DFT results

lithium iridium silicide Li₂IrSi₃ [P6₃/mmc, no. 194] | r²SCAN | density of states within about 0.4 eV of the Fermi energy: 0.260 states/eV per atom
V-Rh compound VRh [P4/mmm, no. 123], Ni_Rh, 1 in 16 | DFT-LDA | density of states within about 0.4 eV of the Fermi energy: 1.096 states/eV per atom
Hf-Fe-Pt compound HfFe₄Pt [F4̄3m, no. 216], Ta_Hf, 1 in 4 | r²SCAN | density of states within about 0.4 eV of the Fermi energy: 0.707 states/eV per atom | near-EF spin polarization: -48.58 % | total spin moment per cell: 37.69 μB | maximum spin magnetic moment on a single atom: 2.551 μB
magnesium lanthanum copper silicide MgLaCu₂Si₂ [C2/m, no. 12], neutral V_Mg, 24-atom cell | r²SCAN+rVV10+SOC | density of states within about 0.4 eV of the Fermi energy: 0.428 states/eV per atom
rhodium antimonide Rh₂Sb [Pnma, no. 62], (100) facet, 11.4 Å film | GGA-PBEsol | density of states within about 0.4 eV of the Fermi energy: 0.842 states/eV per atom
Ba-Cd-Au compound Ba₃Cd₄Au₄ [Immm, no. 71] | DFT-LDA | density of states within about 0.4 eV of the Fermi energy: 0.489 states/eV per atom
SrAu6Ga4 [P-6m2], In substituting for Ga (9-fold site), 1 in 12 | HSE12 | density of states within about 0.4 eV of the Fermi energy: 0.279 states/eV per atom
HfCoSi [Pnma], Al substituting for Co, 1 in 8 | GGA-PBEsol | density of states within about 0.4 eV of the Fermi energy: 0.636 states/eV per atom
Ti-Pd compound Ti₅Pd [Cmmm, no. 65] | r²SCAN+SOC | density of states within about 0.4 eV of the Fermi energy: 1.332 states/eV per atom
Mg-La-Sn compound MgLaSn [I4/mmm, no. 139], neutral Oᵢ, 30-atom cell | HSE (remark: doubtful: the average over energy may be far from the value at the Fermi level itself, and can even change the other way) | density of states within about 0.4 eV of the Fermi energy: 0.355 states/eV per atom
ordered Ag₃In₀.₅Al₀.₅ [R3̄, no. 148], Cd_In, 1 in 4 | HSE | density of states within about 0.4 eV of the Fermi energy: 0.246 states/eV per atom
Sc-Mo-In compound ScMo₂In₄ [I4/mmm, no. 139] | r²SCAN | density of states within about 0.4 eV of the Fermi energy: 0.559 states/eV per atom | VRH shear modulus G: 45.23 GPa | polycrystalline Young's modulus (Hill): 120.5 GPa | elastic stiffness coefficient c11: 157.8 GPa | elastic stiffness coefficient c12: 133.6 GPa | elastic stiffness coefficient c13: 66.65 GPa
niobium tungsten molybdenum telluride NbW₂MoTe₈ [Pmm2, no. 25], I_Te (next to 1 Nb and 2 W), 1 in 16 | r²SCAN-L (remark: doubtful: the average over energy may be far from the value at the Fermi level itself, and can even change the other way) | density of states within about 0.4 eV of the Fermi energy: 0.249 states/eV per atom
Au-Cu-Sn compound Au₃CuSn₄ [P3̄m1, no. 164], neutral V_Au (site 4 of 4), 48-atom cell | SOGGA11 | density of states within about 0.4 eV of the Fermi energy: 0.358 states/eV per atom
lanthanum zirconium arsenide LaZrAs [P4/nmm, no. 129], neutral V_As, 24-atom cell | HSE | density of states within about 0.4 eV of the Fermi energy: 0.702 states/eV per atom
zirconium zinc nitride Zr₃ZnN [Cmcm, no. 63] | HSE | density of states within about 0.4 eV of the Fermi energy: 0.506 states/eV per atom
Pt-Au-Sn compound Pt₄AuSn [P2₁/m, no. 11], Ag_Pt (next to 1 Au, 10 Pt and 1 Sn), 1 in 16 | r²SCAN+SOC | density of states within about 0.4 eV of the Fermi energy: 0.454 states/eV per atom
Ge4Si11C [Pm] | MN15-L | density of states within about 0.4 eV of the Fermi energy: 0.043 states/eV per atom
hafnium nickel silicide Hf₃Ni₂Si₄ [C2/m, no. 12], Ge_Si (3-fold site), 1 in 12 | vdW-DF3-opt2 | density of states within about 0.4 eV of the Fermi energy: 0.382 states/eV per atom
CMo₂N₃Ti₂ [P3m1, no. 156], Sn_Ti (next to 3 C and 3 N), 1 in 8 | v2-sregTM (remark: doubtful: the cells may differ in a second way, such as a distortion that only some of them made, so their differences needn't come from the stated change) | density of states within about 0.4 eV of the Fermi energy: 0.416 states/eV per atom | near-EF spin polarization: 1.84 % | total spin moment per cell: 1.045 μB
Sr-Rh-Pt compound Sr₂Rh₃Pt [R3̄m, no. 166], neutral V_Rh, 24-atom cell | OFR2 | density of states within about 0.4 eV of the Fermi energy: 0.823 states/eV per atom
arsenic [P3̄m1, no. 164], neutral V_As, 36-atom cell | rVV10 | density of states within about 0.4 eV of the Fermi energy: 0.223 states/eV per atom
NO₅Sc₅ [C2/m, no. 12] | r²SCAN | density of states within about 0.4 eV of the Fermi energy: 0.245 states/eV per atom
Pt3Ge2 [Cmcm], Re substituting for Pt (10-fold site), 1 in 18 | r²SCAN | density of states within about 0.4 eV of the Fermi energy: 0.408 states/eV per atom